Computed values

[DFT (LDA)] BIn3N4 in P3m1, #156: cell volume per atom = 12.7 A^3/atom
[r2SCAN+rVV10] Mo3Se2Te6W in P3m1, #156, -1.2% biaxial strain parallel to (0001): cell volume per atom = 23.9 A^3/atom
[MACE-MPA-0+D3(BJ) (machine-learned potential)] CdMgSe2 in P3m1: cell volume per atom = 27.6 A^3/atom
[DFT-PBEsol] Ti4CN3 in C2/m, +2% biaxial strain in the (010) plane: density of states N(E) averaged over approximately E_F ± 0.2 eV = 0.384 states/eV per atom
[SCAN] Al2MgNbO6 in R32, #155: density of states N(E) averaged over approximately E_F ± 0.2 eV = 0.449 states/eV per atom
[DFT-PBEsol] Ga5InN6 in Cm, #8: calculated direct band gap = 1.201 eV
[DFT-PBEsol] GeHf2O8Si in I-4, #82, +1.6% biaxial strain parallel to (001): mean in-plane stress σ_∥ (positive = tensile) = 7.816 GPa
[MACE-MPA-0 (machine-learned potential)] Ge3Ni4Si in Cm, #8: bulk modulus B_0 = 136 GPa
[revPBE] CSTa2 in Amm2, #38, +1.6% biaxial strain parallel to (001) (remark: doubtful: the average over energy may be far from the value at the Fermi level itself, and can even change the other way): density of states N(E) averaged over approximately E_F ± 0.4 eV = 0.321 states/eV per atom
[WC] GaBNP in P3m1, at 15 GPa: cell volume per atom = 11.0 A^3/atom
[DFT-r2SCAN] Nd2O2Se in P-3m1, #164, +1% biaxial strain parallel to (0001): highest spin magnetic moment among all atomic sites = 2.679 Bohr magnetons
[DFT-PBEsol] AuC6 in P6/mmm, at 12 GPa: cell volume per atom = 10.2 A^3/atom
[MACE-MPA-0 (machine-learned potential)] Ir2Si in P63/mmc, #194: lowest zone-center optical phonon frequency (negative if imaginary) = -181.2 cm-1
[PET-OMat-S (machine-learned potential)] NiSiV in F-43m, #216: arithmetic mean of the Voigt and Reuss shear moduli = 72.45 GPa, aggregate Young's modulus Y (VRH) = 188.5 GPa, C11 = 237.8 GPa, C12 = 118.1 GPa, C44 = 82.33 GPa, Hill-averaged Poisson ratio = 0.301
[DFT-r2SCAN] Al4As3P in Pmm2, #25: electron effective mass = 0.31 m0
[PBE+D3(BJ)] MoS4V in P-6m2, #187: density of states N(E) averaged over approximately E_F ± 0.2 eV = 0.310 states/eV per atom, electron spin polarization in an energy window around E_F = -37.72 %, highest spin magnetic moment among all atomic sites = 0.621 Bohr magnetons
[MACE-MPA-0 (machine-learned potential)] GaInN2 in R-3m, #166, under 8 GPa: lowest zone-center optical phonon frequency (negative if imaginary) = 121.6 cm-1
[DFT-PBE] Hf2Zr3TaN6 in P3m1: cell volume per atom = 11.7 A^3/atom
[DFT-HSE06] Lu2O6ScY in R3, #146: calculated electronic band gap = 5.87 eV
[SevenNet-0+D3(BJ) (machine-learned potential)] AlGaLaO6Y in R3, #146, +3% biaxial strain parallel to (0001): strain energy per atom = 23.26 meV per atom, mean in-plane stress σ_∥ (positive = tensile) = 10.93 GPa
[DFT-r2SCAN] W3MoGe2Si6 in C2/m: shortest bond length from Si to its first coordination sphere = 2.593 Å, largest Si–ligand distance in the first coordination shell = 2.677 Å
[SevenNet-l3i5 (machine-learned potential)] Cu3Ti-type Cu3Sn, +2.4% biaxial strain parallel to (001), zero out-of-plane strain: strain energy per atom = 11.77 meV per atom, mean in-plane stress σ_∥ (positive = tensile) = 5.111 GPa
[DFT-PBE] MoS4W, atomically thin sheet, biaxially strained in plane by -1.5%: EA = 3.92 eV
[DFT-PBE] Co2Fe3Mn in P4/mmm, #123: total magnetic moment per atom = 2.05 μ_B/atom